Computed values

1. low quartz (O2Si), C(Si)–H(i) center, charge 0, spin 1/2, about C1 symmetry, nucleus: O with 1 C at 1.37 Å and 1 Si at 1.65 Å, 1.37 Å from the atom with the most spin: DD-PBE0 on HSE06 geometries (remark: this charge is never the stable one) isotropic hyperfine interaction with the oxygen-17 nucleus -11.6 MHz, b(¹⁷O) in A∥ = a + 2b -16.7 MHz, quadrupolar coupling constant χ of oxygen-17 -9.36 MHz, atomic spin population (Voronoi partitioning) 0.083 electrons